Computed values

| compound | symmetry | method | result |
|---|---|---|---|
| CsLaCo2Br8 | R-3 | r²SCAN+U+rVV10 | cesium electric field gradient (V_zz) 2.21 ×10²¹ V/m²; η_Q(Cs) 0.00; magnitude of e²qQ/h at the Cs site 0.183 MHz; highest-frequency Cs NQR line 0.039 MHz; lanthanum electric field gradient (V_zz) -1.47 ×10²¹ V/m²; η_Q(La) 0.00 |
| In3AgSe5 | No. 1 | r²SCAN+rVV10 | silver electric field gradient (V_zz) 6.54 ×10²¹ V/m²; η_Q(Ag) 0.34 |